First-principles data

With r²SCAN, we obtain for K₃WO₃F₃ (R3, No. 146) a cohesion energy calculated with SO coupling of 4.88 eV atom⁻¹.
With r²SCAN, we obtain for Y₃Rh₉Sn₃As₂ (P6̄2m, No. 189) a lightness in the CIE L*a*b* color space of 76, an a* value of 2, a color parameter b* of 2 and a chroma (C*_ab) of 2.